formula  space group  system  functional  K0 [GPa]
Ba2P  R-3m, no. 166  -  LDA  21
CoPd2NiGe4  Pm  -  MACE-MPA-0 (machine-learned potential)  125
CaPbF4  P4/mmm, no. 123  -  PET-MAD-S 1.6 (machine-learned potential)  77
SnGe  F-43m  -  LDA  56
Ti12Cd2TlSn  P-6m2, no. 187  -  MACE-MPA-0 (machine-learned potential)  110
WTaFe2  Fm-3m, no. 225  -  r2SCAN  228
InBPSb  R3m, no. 160  at 3 GPa  MACE-MPA-0 (machine-learned potential)  85
CdZnAsI  R3m, no. 160  -  PBEsol+D3  36
Al2PBi  P3m1, no. 156  -  PET-OMat-S (machine-learned potential)  52
AgCu2AuSn2  I4mm, no. 107  -  PET-MAD-S 1.6 (machine-learned potential)  85
Ga2AlP2As  P3m1, no. 156  -  MACE-MPA-0 (machine-learned potential)  82
AlInGa2O6  R3, no. 146  -  MACE-MPA-0 (machine-learned potential)  184